First-principles data

Crystal & Symmetry & Case & Method & Remark & Result \\
\hline
gas-phase reaction Ru(cyclo[CHCHCHCHN])(EtCp) + C6H5OH → Ru(OC6H5)(EtCp) + cyclo[CHCHCHCHNH] & - & second reactant: a molecular model of a phenolic hydroxyl; surface modeled: an oxidised carbon mask, or a resist & ωB97X-D3(BJ) & - & H-N distance (new bond in the second product) 1.00 Å; H-N Mayer bond order (new bond in the second product) 0.99 \\
the product complex of the gas-phase reaction Si(CH3)3(NHSi(CH3)3) + Si(OH)(NH2)3 → Si(CH3)3(OSi(NH2)3) + Si(CH3)3(NH2) & - & singlet; second reactant: a molecular model of a silanol on nitride; surface modeled: silicon nitride & ωB97X-D3(BJ) & - & H-N distance (bond that the reaction forms) 1.01 Å; H-N Mayer bond order (bond that the reaction forms) 0.94 \\
transition state of the gas-phase reaction MoCp2 + Si(NH2)4 → MoH(NHSi(NH2)3)Cp2 & - & singlet path; second reactant: a molecular model of an amino group; surface modeled: silicon nitride & ωB97X-D3(BJ) & - & H-N distance (breaking bond) 1.37 Å; H-N Mayer bond order (breaking bond) 0.32; Mo-H distance (forming bond) 1.73 Å; Mo-H Mayer bond order (forming bond) 0.54; Mo-N distance (forming bond) 2.25 Å; Mo-N Mayer bond order (forming bond) 0.45 \\
product complex of the gas-phase protolysis Rh(Me-amd)(CO)2 + HI → RhI(CO)2 + HMe-amd & - & singlet; HMe-amd: N,N'-dimethylacetamidine, Me-amd: N,N'-dimethylacetamidinate & ωB97X-D3(BJ) & - & H-N distance (bond that the reaction forms) 1.01 Å; H-N Mayer bond order (bond that the reaction forms) 0.94 \\
CuAl2 & I4/mcm & H-N pair (interstitial H and interstitial N), θ phase structure, 96-site supercell & DFT-r2SCAN & - & H-N distance (in the most stable configuration found) 2.94 Å \\
the product complex of the gas-phase protolysis Al(N(CH3)2)3 + HCl → Al(N(CH3)2)2Cl + HN(CH3)2 & - & singlet & ωB97X-D3(BJ) & - & H-N distance (bond that the reaction forms) 1.02 Å; H-N Mayer bond order (bond that the reaction forms) 0.94 \\
reactant complex of the gas-phase reaction Hf(N(CH3)2)3Cp + Si(NH2)4 → Hf(NHSi(NH2)3)(N(CH3)2)2Cp + HN(CH3)2 & - & singlet; second reactant: a molecular model of an amino group; surface modeled: silicon nitride & ωB97X-D3(BJ) & - & H-N distance (bond that the reaction forms) 2.66 Å; H-N Mayer bond order (bond that the reaction forms) 0.00 \\
the transition state of the gas-phase reaction Si(CH3)3(N(CH3)2) + C6H5OH → Si(CH3)3(OC6H5) + HN(CH3)2 & - & singlet path; second reactant: a molecular model of a phenolic hydroxyl; surface modeled: an oxidised carbon mask, or a resist & ωB97X-D3(BJ) & - & H-N distance (forming bond) 1.06 Å; H-N Mayer bond order (forming bond) 0.81 \\
the gas-phase reaction Si(CH3)2(N(CH3)2)2 + cyclo[NHSiH2NHSiH2] → Si(CH3)2(N(CH3)2)(cyclo[NSiH2NHSiH2]) + HN(CH3)2 & - & second reactant: a molecular model of a silazane ring of two Si; surface modeled: silicon nitride & ωB97X-D3(BJ) & a structure keeps a stray imaginary mode & H-N distance (reacting bond in the second reactant) 1.00 Å; H-N Mayer bond order (reacting bond in the second reactant) 0.96 \\
the product complex of the gas-phase silylation Ta(N(CH3)2)5 + SiH4 → Ta(N(CH3)2)4(SiH3) + HN(CH3)2 & - & singlet & ωB97X-D3(BJ) & - & H-N distance (bond that the reaction forms) 1.02 Å; H-N Mayer bond order (bond that the reaction forms) 0.91 \\
the reactant complex of the gas-phase reaction Ru(dmbd)(CO)2 + Si(NH2)4 → RuH(NHSi(NH2)3)(dmbd)(CO)2 & - & singlet; second reactant: a molecular model of an amino group; surface modeled: silicon nitride; dmbd: 2,3-dimethylbutadiene & ωB97X-D3(BJ) & - & H-N distance (bond that the reaction breaks) 1.01 Å; H-N Mayer bond order (bond that the reaction breaks) 0.92; Ru-H distance (bond that the reaction forms) 2.71 Å; Ru-H Mayer bond order (bond that the reaction forms) 0.04; Ru-N distance (bond that the reaction forms) 2.25 Å; Ru-N Mayer bond order (bond that the reaction forms) 0.38 \\
vapor-phase NH3 addition to MoO2Cl2 producing MoO(NH2)(OH)Cl2 & - & - & ωB97X-D3(BJ) & - & H-N distance (broken bond, in the product) 4.12 Å; H-N Mayer bond order (broken bond, in the product) 0.00; Mo-N distance (new bond in the product) 1.91 Å; Mo-N Mayer bond order (new bond in the product) 1.28; H-O distance (new bond in the product) 0.97 Å; H-O Mayer bond order (new bond in the product) 0.94 \\
the transition state of the gas-phase reaction NH3 + SiCl(OSiH3)3 → HCl + Si(NH2)(OSiH3)3 & - & singlet path; second reactant: a molecular model of a chloride; surface modeled: silica & ωB97X-D3(BJ) & - & H-N distance (breaking bond) 1.03 Å; H-N Mayer bond order (breaking bond) 0.89; Si-Cl distance (breaking bond) 2.68 Å; Si-Cl Mayer bond order (breaking bond) 0.41; H-Cl distance (forming bond) 2.17 Å; H-Cl Mayer bond order (forming bond) 0.13 \\
transition state of the gas-phase reaction HN(CH3)2 + Si(OCH3)(OSiH3)3 → CH3OH + Si(OSiH3)3(N(CH3)2) & - & singlet path, step 2 of 2; second reactant: a molecular model of a methoxy group; surface modeled: silica & ωB97X-D3(BJ) & - & H-N distance (bond that the reaction breaks) 1.16 Å; H-N Mayer bond order (bond that the reaction breaks) 0.63; Si-O distance (bond that the reaction breaks) 2.71 Å; Si-O Mayer bond order (bond that the reaction breaks) 0.06; H-O distance (bond that the reaction forms) 1.37 Å; H-O Mayer bond order (bond that the reaction forms) 0.34 \\
transition structure for gas-phase silyl-group transfer between SiH3N(CH3)2 and SiH4 to form Si2H6 and HN(CH3)2 & - & singlet-state reaction & ωB97X-D3(BJ) & - & H-N distance (forming bond) 1.11 Å; H-N Mayer bond order (forming bond) 0.65 \\
transition state of the gas-phase silylation Ta((CH3)3CN)(N(CH3)2)3 + SiH4 → Ta((CH3)3CN)(N(CH3)2)2(SiH3) + HN(CH3)2 & - & singlet-state reaction & ωB97X-D3(BJ) & - & H-N distance (forming bond) 1.23 Å; H-N Mayer bond order (forming bond) 0.44 \\